DFT results

Crystal & Space group & Functional & Conduction-band effective mass [mₑ] \\
\hline
Ba2Sr3Nb4O15 & P3m1 & r2SCAN meta-GGA & 0.90 \\
Zn6Sb3AsO12 & Pc & r2SCAN meta-GGA & 2.33 \\